DFT results

We ran EAM (force field) on monoclinic Pd4Ag5 in C2/m and found that its lowest Γ-point phonon frequency excluding acoustic modes (imaginary reported as negative) is 67.17 1/cm.